1. MgHfCoPt (F4̄3m, no. 216): r²SCAN permittivity at 633 nm (ε1) 5.1, permittivity at 633 nm (ε2) 18
2. Cs2InSbI6 (R-3): r²SCAN+rVV10 permittivity at 633 nm (ε1) -1.4, permittivity at 633 nm (ε2) 10
3. BaSrBiMgO₆ (F4̄3m, no. 216): r²SCAN permittivity at 633 nm (ε1) 2.4, permittivity at 633 nm (ε2) 0.21
4. SrPd₂SnP (P4/nmm, no. 129): r²SCAN permittivity at 633 nm (ε1) -7.6, permittivity at 633 nm (ε2) 10
5. Zr2IrGa2 (P4/mnc): r²SCAN permittivity at 633 nm (ε1) 7.9, permittivity at 633 nm (ε2) 21
6. TiMnIrZn (F4̄3m, no. 216): r²SCAN permittivity at 633 nm (ε1) 6.4, permittivity at 633 nm (ε2) 16
7. Sc2CuSn6 (Cmmm): r²SCAN permittivity at 633 nm (ε1) -9.9, permittivity at 633 nm (ε2) 32
8. HfTi5Ru6 (Immm): r²SCAN permittivity at 633 nm (ε1) 23, permittivity at 633 nm (ε2) 37